{"compound": "MgZrRuCu", "space_group": "P4mm", "method": "rSCAN", "formation energy per atom [eV atom⁻¹]": -0.25}
{"compound": "HgInPSe", "space_group": "R3m", "method": "hybrid DFT (HSE06)", "computed lowest direct bandgap [eV]": 0.592, "hole eff. mass (directional harmonic avg.) [m_e]": 0.135}
{"compound": "ScInS2", "space_group": "R-3m", "method": "PET-OMAD-S (machine-learned potential)", "remark": "without LO-TO splitting", "ω_max(Γ) [1/cm]": 316}
{"compound": "Hf₂Mn₃Ga", "space_group": "R-3m", "system": "+1% biaxial strain in the (0001) plane", "method": "DFT (PBEsol)", "remark": "without LO-TO splitting", "ω_max(Γ) [1/cm]": 350}
{"compound": "CaZn₂In", "space_group": "P4/mmm", "method": "DFT (LDA)", "formation energy per atom [eV atom⁻¹]": -0.18}
{"compound": "A15 Nb₃Ir", "method": "DFT (PBEsol)", "formation energy per atom [eV atom⁻¹]": -0.44}
{"compound": "BaGaBi", "space_group": "P3m1", "method": "PET-OMAD-S (machine-learned potential)", "bulk modulus K [GPa]": 30}
{"compound": "MgZn₂O₃", "space_group": "P3m1", "system": "+2% biaxial strain in the (0001) plane", "method": "PET-OMAD-S+D3(BJ) (machine-learned potential)", "mean atomic volume [Å3/atom]": 11.9}